First-principles data

La5Ag2Zn intermetallic (I4/mcm), neutral Ag vacancy, 32-atom cell by r2SCAN+SOC => electronic density of states near the Fermi level (within about 0.4 eV) 1.154 states/eV per atom
Ti (P6/mmm) by DFT (PBEsol) => electronic density of states near the Fermi level (within about 0.4 eV) 1.144 states/eV per atom
Nb5Ge2Sb (I4/mcm), neutral Nb vacancy (4-fold site), 32-atom cell by DFT (PBEsol) (remark: doubtful: it relaxed to a cell whose proportions differ from the given one's by over 8%) => electronic density of states near the Fermi level (within about 0.4 eV) 0.524 states/eV per atom
Ti3HfAs2P2 (P3m1), P-site Se (next to 6 Ti), 1 in 8 by DFT (PBEsol) => electronic density of states near the Fermi level (within about 0.4 eV) 0.363 states/eV per atom
Nb5Ga4 intermetallic (P63/mcm), Ga-site In (9-fold site), 1 in 16 by rev-vdW-DF2 => electronic density of states near the Fermi level (within about 0.4 eV) 0.500 states/eV per atom
MgLa2CoC (magnesium lanthanum cobalt carbide) (P4/mmm), Co-site Al, 1 in 6 by AM05 => electronic density of states near the Fermi level (within about 0.4 eV) 0.711 states/eV per atom
Ca4AuAg2 intermetallic (R-3m) by HSE12s => electronic density of states near the Fermi level (within about 0.4 eV) 0.594 states/eV per atom
YAg5Al7 intermetallic (C2), Al-site Ge (next to 6 Ag, 7 Al and 1 Y), 1 in 14 by HSE06 hybrid DFT => electronic density of states near the Fermi level (within about 0.4 eV) 0.215 states/eV per atom
Au (Fm-3m), Mo substituting for Au, 1 in 27 by DFT (PBEsol) => electronic density of states near the Fermi level (within about 0.4 eV) 0.381 states/eV per atom, spin polarization near the Fermi level -1.72 %, total spin magnetic moment of the cell 3.206 Bohr magnetons, largest atomic spin magnetic moment 2.002 Bohr magnetons
A15 V3Au (Pm-3n), Bi substituting for V, 1 in 24 by r2SCAN+D3(BJ) => electronic density of states near the Fermi level (within about 0.4 eV) 1.211 states/eV per atom
Ni2CuAl2 intermetallic (R3m) by r2SCAN meta-GGA => electronic density of states near the Fermi level (within about 0.4 eV) 0.531 states/eV per atom
Sc4Ir2Au intermetallic (R-3m), Au-site Cd, 1 in 4 by r2SCAN+SOC => electronic density of states near the Fermi level (within about 0.4 eV) 0.530 states/eV per atom
Ca2IrInN (calcium iridium indium nitride) (P4/mmm), In-site Ge, 1 in 6 by MS-B86bl => electronic density of states near the Fermi level (within about 0.4 eV) 0.465 states/eV per atom
rock-salt HfN (Fm-3m), Cu substituting for Hf, 1 in 27 by HSE06 hybrid DFT (remark: doubtful) => electronic density of states near the Fermi level (within about 0.4 eV) 0.214 states/eV per atom
LaYAgAl (F-43m) by HSE06 hybrid DFT => electronic density of states near the Fermi level (within about 0.4 eV) 0.602 states/eV per atom
Ba3LaAu4 intermetallic (P4/mmm), neutral Au on the La site, 32-atom cell by HSE06 hybrid DFT => electronic density of states near the Fermi level (within about 0.4 eV) 0.652 states/eV per atom
Hf2PtGa2 intermetallic (C2/m) by optB88-vdW => electronic density of states near the Fermi level (within about 0.4 eV) 0.601 states/eV per atom
In3Sn intermetallic (P4/mmm), neutral In vacancy (site 1 of 2), 32-atom cell by r2SCAN+D3(BJ) (remark: doubtful) => electronic density of states near the Fermi level (within about 0.4 eV) 0.469 states/eV per atom
Ti12Al2SnPb intermetallic (P3m1) by vdW-DF3-opt1 => electronic density of states near the Fermi level (within about 0.4 eV) 1.144 states/eV per atom
Cr3Si-type AlMo3 by HSE06 hybrid DFT => electronic density of states near the Fermi level (within about 0.4 eV) 0.328 states/eV per atom
HfZrAg intermetallic (P4/nmm) by HSE06 hybrid DFT => electronic density of states near the Fermi level (within about 0.4 eV) 0.746 states/eV per atom
Y2Au2Si3 (yttrium gold silicide) (P21/m), neutral Si vacancy (3-fold site), 28-atom cell by r2SCAN+SOC => electronic density of states near the Fermi level (within about 0.4 eV) 0.295 states/eV per atom
CrTa2NbC4 (chromium tantalum niobium carbide) (R3m), Nb-site W, 1 in 4 by AM05 => electronic density of states near the Fermi level (within about 0.4 eV) 0.445 states/eV per atom, spin polarization near the Fermi level 18.19 %, total spin magnetic moment of the cell 6.877 Bohr magnetons, largest atomic spin magnetic moment 1.938 Bohr magnetons
CsTcCl6 (cesium technetium chloride) (R-3m), Cs-site Ba, 1 in 4 by BLYP (remark: doubtful: the average over energy may be far from the value at the Fermi level itself, and can even change the other way) => electronic density of states near the Fermi level (within about 0.4 eV) 0.964 states/eV per atom
Ti3WSi4 (titanium tungsten silicide) (Pmmm) by DFT (PBEsol) => electronic density of states near the Fermi level (within about 0.4 eV) 0.587 states/eV per atom
SrCo2Al9 (P6/mmm), Pt substituting for Co, 1 in 4 by AM05 => electronic density of states near the Fermi level (within about 0.4 eV) 0.232 states/eV per atom
Sc8B15C (P-6m2) by SCAN => electronic density of states near the Fermi level (within about 0.4 eV) 0.271 states/eV per atom
K4FeOsRu2O12 (R3m) by r2SCAN meta-GGA (remark: doubtful) => electronic density of states near the Fermi level (within about 0.4 eV) 0.363 states/eV per atom, spin polarization near the Fermi level 29.55 %, ΔE_mix vs. R-3m K2FeRuO6 and R-3m K2OsRuO6 -50.81 meV per atom
AlGeTe3, Ge-site Bi in a sheet, 1 in 4 by N12 => electronic density of states near the Fermi level (within about 0.4 eV) 0.433 states/eV per atom
Ca2CoNiN2 (calcium cobalt nickel nitride) (P42/mnm), N-site C, 1 in 8 by r2SCAN meta-GGA => electronic density of states near the Fermi level (within about 0.4 eV) 0.338 states/eV per atom, spin polarization near the Fermi level 33.67 %, total spin magnetic moment of the cell 3.009 Bohr magnetons, largest atomic spin magnetic moment 1.255 Bohr magnetons
Hf2Ni12P7 (hafnium nickel phosphide) (P-6), Hf-site Ti (15-fold site), 1 in 4 by r2SCAN-L => electronic density of states near the Fermi level (within about 0.4 eV) 0.497 states/eV per atom
Ni3Si (Pm-3m) by r2SCAN+SOC => electronic density of states near the Fermi level (within about 0.4 eV) 0.598 states/eV per atom